DFT results

When IrRuSc2 (P4/mmm, tetragonal) is calculated with RPA@r2SCAN, the ΔE_mix vs. Pm-3m ScIr and Pm-3m ScRu is -38.21 meV/atom.